Calculated properties

crystal & case & theory & remark & result \\
\hline
N on O's site in amorphous InGaZnO4 of low density (5.24 g/cm³) & at an O site originally bonded to Ga at 1.81 Å, Ga at 1.85 Å, Zn at 2.01 Å & HISS & a learned potential made the glass; not checked against measurements, and a related check on crystals missed; a single hole may be bound too weakly; one site in one model; may include the glass's own relaxation & (+/0) charge transition level below the CBM 1.84 eV; (+/0) charge transition level above the VBM 1.54 eV \\
amorphous SiO2 of ordinary density, built by bond switching & one NH3 molecule, at one cell's lowest site, centred 2.28 Å from the nearest atom of the undisturbed glass, closest contact N to Si 2.03 Å & rev-vdW-DF2 on r²SCAN+rVV10 geometries & not checked against measurements; the glass is a bond-switching model & dissolution energy (referenced to the free gas, negative if favorable) -0.77 eV \\